gaseous Ga(SMe)3⁻, doublet, anion of: tris(methanethiolato)gallium | ωB97X-D3(BJ) | shortest Ga-S distance (center to ligand) 2.299 Å | longest Ga-S distance (center to ligand) 2.316 Å | smallest S-Ga-S angle 104 degrees | largest S-Ga-S angle 108 degrees